Relaxed structures from a DFT study of the aqueous equilibrium [Ce(H2O)8]³⁺ + NCS⁻ ⇌ [Ce(NCS)(H2O)7]²⁺ + H2O; ligand, in any protonation state: thiocyanate

They can include metastable forms and fragments. Learned potentials proposed many of the starting structures.

A dissolved species (1 C, 1 Ce, 14 H, 1 N, 7 O and 1 S atoms, charge +2, doublet), relaxed in B3LYP-D4 in a continuum of water:
25
pbc="F F F"
Ce -0.048 0.052 0.014
S 5.223 0.662 0.17
C 3.61 0.491 0.108
N 2.432 0.365 0.063
O 0.712 0.283 -2.438
O -2.134 0.113 1.539
O 0.515 -1.083 2.26
O -1.552 1.929 -0.928
O 0.697 -2.354 -0.462
O 0.393 2.207 1.338
O -1.906 -1.037 -1.475
H 0.305 -0.562 3.052
H -0.323 2.527 1.911
H 0.066 -0.04 -3.087
H -2.424 -0.731 1.922
H -1.936 1.752 -1.802
H 0.512 -2.703 -1.348
H -1.834 -2.004 -1.522
H 0.372 -3.03 0.155
H 1.551 -0.144 -2.673
H -2.814 -0.865 -1.178
H -1.125 2.797 -1.007
H 1.197 2.24 1.882
H -2.926 0.497 1.131
H 1.438 -1.361 2.374

A dissolved species (1 C, 1 Ce, 12 H, 1 N, 6 O and 1 S atoms, charge +2, doublet), relaxed in B3LYP-D4 in a continuum of water:
22
pbc="F F F"
Ce 0.005 -0.138 0.118
S -3.872 -3.699 0.553
C -2.704 -2.584 0.424
N -1.847 -1.768 0.33
O -0.202 0.092 2.655
O 1.169 -1.56 -1.645
O 1.621 1.68 -0.698
O -1.167 0.384 -2.098
O 2.107 -1.123 1.18
O -1.279 2.021 0.547
H 2.913 -1.191 0.643
H -2.122 0.555 -2.06
H -1.418 2.627 -0.199
H 2.395 1.403 -1.214
H 0.986 -1.36 -2.577
H 0.488 0.592 3.121
H -0.997 2.579 1.29
H 1.247 2.437 -1.178
H 2.125 -1.716 -1.59
H -1.044 0.439 2.993
H 2.393 -0.774 2.04
H -0.797 1.102 -2.636

A dissolved species (1 C, 1 Ce, 12 H, 1 N, 6 O and 1 S atoms, charge +2, doublet), relaxed in B3LYP-D4 in a continuum of water:
22
pbc="F F F"
Ce -0.16 0.063 0.111
S -2.753 -4.485 0.712
C -1.97 -3.075 0.573
N -1.396 -2.041 0.471
O 0.401 1.248 2.321
O 0.712 -1.342 -1.821
O 1.688 1.589 -0.791
O -1.269 1.08 -1.939
O 1.875 -1.1 1.154
O -2.299 1.116 1.026
H 2.363 -1.693 0.56
H -1.573 2.001 -1.876
H -3.074 1.116 0.44
H 2.594 1.401 -0.496
H 1.627 -1.187 -2.107
H 0.048 2.145 2.439
H -2.243 2.016 1.386
H 1.747 1.695 -1.754
H 0.61 -2.307 -1.782
H 1.335 1.299 2.578
H 2.55 -0.551 1.586
H -0.814 1.01 -2.793

A dissolved species (1 C, 1 Ce, 12 H, 1 N, 6 O and 1 S atoms, charge +2, doublet), relaxed in B3LYP-D4 in a continuum of water:
22
pbc="F F F"
Ce -0.136 0.008 -0.002
S -3.251 -3.882 1.745
C -2.298 -2.693 1.196
N -1.599 -1.822 0.793
O 0.143 0.52 2.49
O 0.826 -1.104 -2.092
O 1.77 1.695 -0.328
O -1.957 0.293 -1.779
O 1.818 -1.457 0.755
O -1.288 2.234 0.463
H 2.363 -1.886 0.076
H -1.921 1.086 -2.337
H -1.506 2.811 -0.287
H 1.556 2.545 -0.744
H 1.79 -1.191 -2.168
H 0.82 1.175 2.723
H -0.899 2.814 1.137
H 2.586 1.392 -0.76
H 0.525 -0.76 -2.949
H 0.317 -0.245 3.062
H 2.444 -1.084 1.397
H -2.102 -0.448 -2.39

A dissolved species (1 C, 1 Ce, 16 H, 1 N, 8 O and 1 S atoms, charge +2, doublet), relaxed in B3LYP-D4 in a continuum of water:
28
pbc="F F F"
Ce 0.034 -0.05 0.047
S -2.707 -0.41 1.658
C -3.455 0.858 0.915
N -3.932 1.776 0.345
O 2.074 1.564 0.053
O 0.927 0.119 -2.413
O 0.839 0.397 2.455
O -0.12 -2.204 1.52
O -0.805 -2.003 -1.406
O -0.671 2.362 0.71
O -1.715 0.93 -1.608
O 2.259 -1.359 -0.182
H -0.745 -2.902 1.269
H 1.819 2.482 -0.136
H 2.16 -2.314 -0.324
H -2.006 0.302 -2.289
H -1.603 2.618 0.606
H -0.619 -2.901 -1.089
H 1.698 0.849 2.478
H 1.87 -0.1 -2.479
H -0.448 -1.964 -2.308
H 0.928 -0.37 3.042
H 2.75 1.345 -0.609
H -0.436 2.605 1.619
H -2.534 1.296 -1.222
H 0.838 0.996 -2.818
H 0.74 -2.648 1.587
H 2.858 -1.274 0.578

A dissolved species (1 C, 1 Ce, 16 H, 1 N, 8 O and 1 S atoms, charge +2, doublet), relaxed in B3LYP-D4 in a continuum of water:
28
pbc="F F F"
Ce -0.055 0.154 0
S 2.105 1.69 -1.758
C 3.144 0.413 -1.876
N 3.839 -0.54 -1.92
O -1.252 -2.152 0.102
O -0.809 2.548 -0.704
O -1.637 0.033 -2.043
O 2.257 -0.691 0.845
O 0.894 1.958 1.609
O -2.372 0.675 1.014
O -0.145 -0.724 2.455
O 0.839 -1.531 -1.767
H -2.217 -2.109 0.002
H -1.102 -2.67 0.909
H -1.453 2.938 -0.09
H -1.24 2.577 -1.573
H -1.633 -0.824 -2.498
H -2.571 0.228 -1.865
H 2.923 -0.936 0.178
H 2.184 -1.457 1.437
H 0.939 2.866 1.27
H 1.792 1.755 1.917
H -2.787 -0.036 1.529
H -3.054 0.974 0.391
H -1.005 -1.072 2.742
H 0.085 -0.042 3.107
H 0.528 -2.418 -1.526
H 1.802 -1.608 -1.888

A dissolved species (1 C, 1 Ce, 14 H, 1 N, 7 O and 1 S atoms, charge +2, doublet), relaxed in B3LYP-D4 in a continuum of water:
25
pbc="F F F"
Ce 0.047 -0.111 0.032
S -1.044 -2.392 4.685
C -0.695 -1.66 3.279
N -0.441 -1.126 2.251
O -0.667 -0.225 -2.462
O 1.383 1.695 -1.271
O 0.663 1.726 1.732
O -1.778 1.67 -0.175
O 2.529 -0.457 0.649
O -2.142 -1.466 -0.197
O 0.801 -2.41 -0.841
H 3.142 -0.696 -0.065
H 0.131 1.783 2.541
H 1.672 -2.474 -1.266
H -2.399 1.611 -0.918
H 0.004 -0.591 -3.061
H 1.987 2.247 -0.749
H -2.751 -1.479 0.557
H -1.513 2.602 -0.127
H -0.928 0.621 -2.86
H 0.185 -2.85 -1.449
H -2.688 -1.263 -0.973
H 0.704 2.631 1.384
H 0.856 2.318 -1.796
H 2.942 0.295 1.102

A dissolved species (1 C, 1 Ce, 12 H, 1 N, 6 O and 1 S atoms, charge +2, doublet), relaxed in B3LYP-D4 in a continuum of water:
22
pbc="F F F"
Ce -0.066 -0.092 0.115
S -3.248 -4.046 -1.335
C -2.258 -2.834 -0.918
N -1.534 -1.945 -0.611
O -2.063 0.525 1.597
O 1.866 1.566 -0.163
O 0.657 -0.352 2.561
O 0.579 -0.36 -2.34
O 1.94 -1.676 0.152
O -1.13 1.942 -0.989
H -2.906 0.67 1.137
H -1.962 1.281 2.197
H 2.686 1.415 0.334
H 1.667 2.51 -0.059
H 0.272 0.244 3.223
H 1.609 -0.377 2.753
H -0.134 -0.532 -2.976
H 1.109 0.354 -2.729
H 2.609 -1.565 0.847
H 2.435 -1.766 -0.678
H -1.477 2.644 -0.417
H -0.649 2.393 -1.701

A dissolved species (1 C, 1 Ce, 16 H, 1 N, 8 O and 1 S atoms, charge +2, doublet), relaxed in B3LYP-D4 in a continuum of water:
28
pbc="F F F"
Ce -0.146 -0.025 0.079
S 4.581 1.842 -1.503
C 3.143 1.268 -1.01
N 2.095 0.85 -0.651
O -1.686 0.121 2.169
O -2.631 -0.093 -0.76
O -1.242 -2.396 0.352
O 0.819 1.569 1.93
O 1.267 -1.331 1.822
O 1.15 -1.963 -1.126
O -1.015 2.407 -0.278
O -0.263 0.482 -2.498
H 0.617 -2.481 -1.749
H 0.165 2.132 2.374
H -2.525 -0.363 2.115
H 1.864 -0.756 2.326
H -0.627 -3.062 0.698
H 0.599 0.481 -2.942
H -0.449 3.093 0.109
H -2.881 -0.887 -1.258
H 1.904 -1.64 -1.644
H -0.806 -0.149 -2.996
H -1.99 -2.4 0.97
H -1.282 -0.16 3.005
H -2.913 0.654 -1.31
H 1.838 -1.998 1.408
H 1.493 2.178 1.59
H -1.078 2.628 -1.221

A dissolved species (1 C, 1 Ce, 14 H, 1 N, 7 O and 1 S atoms, charge +2, doublet), relaxed in B3LYP-D4 in a continuum of water:
25
pbc="F F F"
Ce -0.03 0.034 -0.068
S 4.643 -2.395 -0.699
C 3.218 -1.636 -0.533
N 2.177 -1.083 -0.411
O -2.546 -0.141 -0.668
O -0.509 -2.373 -0.874
O -1.14 -1.178 1.912
O -1.16 2.106 0.984
O -0.228 0.368 -2.603
O 1.325 0.588 2.065
O 1.441 2.063 -0.727
H -2.854 0.484 -1.343
H -3.174 -0.054 0.067
H -1.327 -2.482 -1.384
H 0.184 -2.805 -1.399
H -1.302 -0.648 2.709
H -1.98 -1.624 1.722
H -0.609 2.63 1.587
H -1.987 1.944 1.467
H -0.526 -0.396 -3.122
H 0.571 0.69 -3.051
H 1.865 -0.13 2.431
H 0.798 0.919 2.81
H 2.179 2.209 -0.112
H 0.969 2.91 -0.76

A dissolved species (1 C, 1 Ce, 16 H, 1 N, 8 O and 1 S atoms, charge +2, doublet), relaxed in B3LYP-D4 in a continuum of water:
28
pbc="F F F"
Ce -0.09 -0.05 0.096
S 4.132 1.925 -2.456
C 2.871 1.348 -1.61
N 1.951 0.926 -0.994
O -1.378 0.232 2.352
O -2.7 -0.079 -0.317
O -1.175 -2.413 0.461
O 1.135 1.565 1.787
O 1.449 -1.321 1.738
O 1.184 -1.967 -1.175
O -1.012 2.386 -0.169
O -0.636 0.247 -2.436
H 0.605 -2.6 -1.63
H 0.567 2.219 2.225
H -2.172 -0.317 2.452
H 2.058 -0.725 2.203
H -0.593 -3.043 0.914
H 0.087 0.049 -3.052
H -0.387 3.071 0.117
H -3.058 0.777 -0.602
H 1.798 -1.649 -1.855
H -1.393 -0.272 -2.754
H -1.982 -2.384 0.999
H -0.85 0.067 3.149
H -3.012 -0.717 -0.979
H 2.013 -1.972 1.29
H 1.819 2.084 1.335
H -1.232 2.612 -1.087

A dissolved species (1 C, 1 Ce, 14 H, 1 N, 7 O and 1 S atoms, charge +2, doublet), relaxed in B3LYP-D4 in a continuum of water:
25
pbc="F F F"
Ce -0.079 0.041 0.004
S 4.613 -2.376 -0.568
C 3.177 -1.631 -0.432
N 2.128 -1.088 -0.332
O -2.582 -0.21 -0.631
O -0.524 -2.395 -0.729
O -1.166 -1.126 2.026
O -1.259 2.266 0.563
O -0.238 0.292 -2.534
O 1.11 0.727 2.199
O 1.51 1.969 -0.647
H -2.897 0.391 -1.324
H -3.217 -0.116 0.097
H -1.345 -2.53 -1.23
H 0.171 -2.838 -1.24
H -1.559 -0.566 2.714
H -1.849 -1.779 1.804
H -0.825 2.851 1.206
H -2.184 2.205 0.849
H -0.489 -0.502 -3.033
H 0.556 0.635 -2.975
H 2.011 1.072 2.091
H 1.181 0.031 2.872
H 1.299 2.836 -0.264
H 2.459 1.841 -0.486

A dissolved species (1 C, 1 Ce, 12 H, 1 N, 6 O and 1 S atoms, charge +2, doublet), relaxed in B3LYP-D4 in a continuum of water:
22
pbc="F F F"
Ce 0.103 -0.048 -0.014
S 2.248 -4.87 -0.276
C 1.614 -3.383 -0.161
N 1.149 -2.294 -0.077
O -0.68 1.51 1.869
O -0.117 -0.727 -2.464
O -1.973 1.1 -1.028
O 2.189 0.418 1.369
O 1.141 2.042 -1.052
O -1.608 -1.374 1.32
H -0.413 2.441 1.805
H 1.781 2.531 -0.511
H 2.746 -0.336 1.622
H -1.892 -2.232 0.964
H -2.659 0.519 -1.397
H -0.337 -0.024 -3.096
H -2.441 1.698 -0.423
H 0.616 -1.22 -2.866
H -2.423 -0.917 1.584
H -1.633 1.528 2.054
H 0.532 2.71 -1.406
H 2.058 0.929 2.185

A dissolved species (1 C, 1 Ce, 10 H, 1 N, 5 O and 1 S atoms, charge +2, doublet), relaxed in B3LYP-D4 in a continuum of water:
19
pbc="F F F"
Ce 0.035 0.05 -0.25
S 3.826 3.494 -1.409
C 2.633 2.453 -1.082
N 1.756 1.688 -0.842
O 0.773 -2.283 -0.911
O -1.308 -0.308 -2.344
O -1.68 -1.264 1.101
O -1.391 1.911 0.651
O 1.379 -0.452 1.828
H 0.222 -2.763 -1.55
H -1.435 0.452 -2.936
H 0.927 -0.836 2.597
H -1.51 -2.206 1.259
H -0.944 2.713 0.966
H 1.992 0.213 2.182
H -2.175 -0.743 -2.284
H -2.085 1.721 1.304
H 1 -2.927 -0.221
H -2.015 -0.912 1.941

A dissolved species (1 C, 1 Ce, 12 H, 1 N, 6 O and 1 S atoms, charge +2, doublet), relaxed in B3LYP-D4 in a continuum of water:
22
pbc="F F F"
Ce 0.08 -0.112 -0.005
S 2.366 -4.872 0.116
C 1.651 -3.419 0.071
N 1.128 -2.355 0.038
O -0.593 1.311 2.024
O -0.165 -0.681 -2.468
O -1.947 1.251 -0.816
O 2.282 0.386 1.208
O 1.146 1.983 -1.051
O -1.943 -1.301 0.975
H -0.097 2.131 2.178
H 0.528 2.586 -1.494
H 2.488 -0.169 1.977
H -1.873 -2.259 1.118
H -2.563 0.8 -1.416
H -0.322 0.052 -3.086
H -2.503 1.646 -0.126
H 0.533 -1.22 -2.877
H -2.792 -1.164 0.523
H -1.529 1.557 2.097
H 1.697 2.547 -0.484
H 2.43 1.3 1.5

A dissolved species with 12 outer waters (1 C, 1 Ce, 40 H, 1 N, 20 O and 1 S atoms, charge +2, doublet), relaxed in B3LYP-D4 in a continuum of water:
64
pbc="F F F"
Ce 2.094 0.915 -0.149
S 7.191 2.196 -0.827
C 5.631 1.803 -0.613
N 4.491 1.516 -0.457
O -1.353 1.205 1.762
O -0.28 0.059 -0.818
O 0.898 -2.973 0.095
O 2.681 2.019 2.064
O 2.083 -0.938 1.5
O 2.707 -1.263 -1.377
O 0.73 3.086 -0.136
O 2.042 1.601 -2.589
H 2.19 -2.018 -1.032
H 1.903 2.05 2.682
H -0.906 0.728 1.039
H 1.813 -0.863 2.453
H 0.63 -3.708 0.7
H 1.939 0.836 -3.202
H -0.051 3.068 0.44
H -0.187 -0.658 -1.493
H 2.498 -1.202 -2.337
H 1.318 2.235 -2.798
H 0.064 -2.635 -0.267
H -2.015 0.562 2.112
H -0.889 0.711 -1.25
H 1.632 -1.731 1.122
H 3.001 2.931 1.991
H 0.401 3.33 -1.035
O -2.61 -1.585 -0.097
H -1.792 -1.057 -0.202
H -2.299 -2.495 0.031
O -3.119 -1.65 -2.853
H -3.115 -1.572 -1.872
H -3.48 -0.81 -3.176
O -3.126 -0.777 2.471
H -4.042 -0.681 2.774
H -3.166 -1.097 1.538
O -0.398 -1.837 -2.824
H -0.22 -2.762 -2.594
H -1.377 -1.782 -2.965
O -0.043 3.369 -2.734
H -0.891 2.866 -2.645
H -0.234 4.17 -3.243
O -0.835 -2.263 2.957
H -0.475 -1.959 2.108
H -1.727 -1.851 2.984
O 1.255 -0.769 4.086
H 0.96 0.168 4.092
H 0.442 -1.287 3.9
O -2.792 3.032 0.3
H -2.323 2.409 0.909
H -3.721 3.01 0.575
O 0.494 1.857 3.617
H -0.238 1.68 2.969
H 0.19 2.575 4.192
O 0.029 -4.751 2.007
H -0.662 -5.369 1.724
H -0.445 -4.028 2.474
O -2.061 1.785 -1.968
H -2.467 2.245 -1.185
H -2.786 1.36 -2.449
O 1.804 -0.76 -3.932
H 2.088 -1.073 -4.804
H 0.926 -1.172 -3.745

A dissolved species with 12 outer waters (1 C, 1 Ce, 40 H, 1 N, 20 O and 1 S atoms, charge +2, doublet), relaxed in B3LYP-D4 in a continuum of water:
64
pbc="F F F"
Ce 0.319 0.76 -0.178
S 4.918 2.146 -2.312
C 3.568 1.924 -1.426
N 2.57 1.739 -0.82
O -1.128 0.751 1.998
O -2.227 0.75 -1.033
O -0.814 -1.648 0.058
O 1.404 2.352 1.761
O 1.936 -0.664 1.315
O 1.568 -0.961 -1.776
O -0.473 3.227 -0.327
O 0.128 1.506 -2.69
H 0.939 -1.638 -2.112
H 0.684 2.916 2.125
H -1.957 0.247 1.827
H 2.302 -0.24 2.123
H -0.343 -2.239 0.692
H 0.954 1.324 -3.186
H -0.754 3.537 0.558
H -2.209 0.264 -1.892
H 1.92 -0.51 -2.576
H -0.536 0.914 -3.106
H -1.716 -1.518 0.432
H -0.701 0.31 2.78
H -2.53 1.653 -1.276
H 2.704 -1.035 0.805
H 2.01 2.949 1.295
H -1.252 3.372 -0.908
O 0.798 -3.067 1.766
H 0.512 -3.261 2.672
H 1.249 -2.186 1.798
O 2.493 0.724 3.606
H 2.213 1.501 3.063
H 3.32 0.965 4.049
O 2.927 -4.401 0.595
H 2.604 -4.989 -0.104
H 2.116 -4.051 1.033
O 2.442 0.538 -3.952
H 2.468 0.216 -4.865
H 3.304 0.969 -3.794
O -1.016 3.428 2.405
H -1.281 2.477 2.424
H -1.396 3.851 3.188
O -0.547 -2.596 -2.436
H -0.783 -2.422 -1.489
H -0.617 -3.552 -2.576
O 3.72 -1.88 -0.32
H 3.521 -2.809 -0.062
H 3.026 -1.655 -0.981
O 0.037 -0.387 4.173
H 0.104 -1.347 4.055
H 0.963 -0.058 4.113
O -3.205 -0.717 1.015
H -4.132 -1.01 1.175
H -3.189 -0.153 0.21
O -2.804 3.355 -1.814
H -2.79 3.524 -2.769
H -3.54 3.884 -1.467
O -1.76 -0.402 -3.469
H -1.395 -1.297 -3.264
H -2.404 -0.517 -4.182
O -5.753 -1.606 1.574
H -6.442 -0.928 1.489
H -6.046 -2.323 0.989

A dissolved species with 12 outer waters (1 C, 1 Ce, 38 H, 1 N, 19 O and 1 S atoms, charge +2, doublet), relaxed in B3LYP-D4 in a continuum of water:
61
pbc="F F F"
Ce 1.787 -1.427 -0.1
S 6.61 -3.545 -0.047
C 5.118 -2.917 -0.069
N 4.025 -2.456 -0.085
O -2.042 -0.322 -1.51
O 1.047 -3.772 -0.771
O -0.377 -1.886 1.181
O -0.937 0.826 0.796
O 0.447 -1.018 -2.177
O 1.64 0.152 1.931
O 2.766 0.589 -1.148
H -1.874 0.054 -0.617
H -2.663 -1.079 -1.41
H 0.065 -3.887 -0.694
H 1.292 -4.077 -1.658
H -0.836 -1.021 1.131
H -0.944 -2.571 0.736
H -0.339 1.286 0.154
H -1.398 1.569 1.247
H -0.504 -0.787 -1.972
H 0.782 -0.295 -2.729
H 0.77 0.577 1.766
H 1.474 -0.461 2.694
H 2.094 1.317 -1.077
H 3.604 0.927 -0.732
O -2.383 1.424 -3.568
H -3.323 1.632 -3.679
H -2.345 0.781 -2.817
O -1.018 3.486 -2.494
H -1.52 2.765 -2.963
H -0.722 4.1 -3.184
O 0.755 2.318 -0.762
H 0.194 2.764 -1.442
H 0.87 2.974 -0.033
O 0.94 -1.849 3.625
H 0.314 -2.048 2.894
H 0.385 -1.642 4.392
O -2.701 4.438 -0.528
H -3.602 4.212 -0.807
H -2.119 4.127 -1.264
O 5.008 1.439 0.087
H 5.36 2.272 -0.259
H 4.629 1.662 0.975
O 3.768 1.824 2.489
H 2.955 1.291 2.325
H 3.453 2.727 2.647
O -1.587 -3.848 -0.175
H -1.908 -4.621 0.348
H -2.358 -3.494 -0.674
O 0.783 4.005 1.411
H -0.138 3.773 1.676
H 1.346 3.669 2.125
O -1.859 3.246 1.753
H -2.421 3.498 2.501
H -2.247 3.69 0.952
O -2.321 -6.013 1.341
H -2.914 -6.642 0.9
H -2.787 -5.773 2.157
O -3.672 -2.568 -1.463
H -3.916 -2.847 -2.361
H -4.507 -2.551 -0.969

A dissolved species with 12 outer waters (1 C, 1 Ce, 38 H, 1 N, 19 O and 1 S atoms, charge +2, doublet), relaxed in B3LYP-D4 in a continuum of water:
61
pbc="F F F"
Ce 0.036 -0.291 -0.174
S 4.816 -0.49 -1.681
C 3.346 -1.038 -1.245
N 2.271 -1.402 -0.906
O -2.444 -0.025 -0.986
O -0.497 -2.567 -1.352
O -1.404 -1.726 1.451
O -1.035 1.782 0.98
O 0.32 0.41 -2.596
O 1.392 -0.696 2.041
O 1.753 1.53 0.188
H -2.423 0.707 -1.656
H -2.976 0.317 -0.234
H -1.42 -2.827 -1.135
H 0.097 -3.257 -0.961
H -1.816 -1.234 2.206
H -2.137 -2.137 0.944
H -0.641 1.804 1.884
H -1.999 1.624 1.123
H 0.213 -0.372 -3.198
H 1.18 0.844 -2.845
H 2.344 -0.476 1.946
H 1.324 -1.642 2.304
H 1.875 2.32 -0.387
H 2.616 1.302 0.593
O -0.036 1.164 3.46
H 0.58 0.49 3.081
H 0.452 1.628 4.156
O -1.954 1.976 -2.78
H -1.707 2.715 -2.181
H -1.106 1.489 -2.889
O 0.621 -3.303 2.363
H -0.244 -2.89 2.123
H 0.472 -3.805 3.178
O -0.895 3.772 -0.901
H -0.942 3.149 -0.135
H -1.311 4.595 -0.603
O -0.021 -1.909 -3.959
H -0.253 -2.301 -3.083
H -0.832 -1.959 -4.486
O 1.765 3.703 -1.487
H 0.801 3.86 -1.324
H 2.222 4.519 -1.235
O -2.397 -0.202 3.474
H -1.582 0.325 3.661
H -2.686 -0.58 4.318
O -3.108 -2.651 -0.528
H -3.202 -1.753 -0.91
H -3.923 -3.135 -0.728
O 2.603 1.71 -3.219
H 2.421 2.488 -2.645
H 3.351 1.248 -2.799
O -3.623 0.963 1.333
H -3.397 0.545 2.197
H -4.356 1.574 1.498
O 3.909 0.421 1.525
H 4.441 0.896 2.181
H 4.536 0.135 0.836
O 1.44 -4.089 -0.174
H 1.197 -3.953 0.77
H 1.975 -3.298 -0.391
